Simulation summary

tetragonal UOS in P4/nmm
functional: LDA+U
max. atomic spin moment ms: 1.674 Bohr magnetons
measured: ordered moment 1.9 μB (for U, neutron diffraction)

trigonal BaCo2F6 in P-31m
functional: PBEsol+SOC
max. atomic spin moment ms: 2.675 Bohr magnetons
maximum on-site orbital magnetic moment (absolute value): 0.159 Bohr magnetons

monoclinic MnPtSe4 in C2/m, two-dimensional (2D) nanosheet, 2 layers
functional: TM
remark: not the ground state
max. atomic spin moment ms: 3.072 Bohr magnetons

trigonal Sr3VSi2O8 in P-3m1, P_Si defect, 1 in 6
functional: r2SCAN
max. atomic spin moment ms: 2.492 Bohr magnetons